Calculations on CuCdHfSnO6 [R3] with revPBE (remark: doubtful: it includes the strain energy of another functional's geometry) yield an energy of mixing from CuCdSn2O6 and CuCdHf2O6 in the R3 structure of 9.772 meV/atom.